First-principles data

crystal, symmetry, system, method, electron affinity [eV]
Al5ScN6, "C2/m, #12", "(010) slab, 8.8 Å film", hybrid DFT (HSE06), 3.56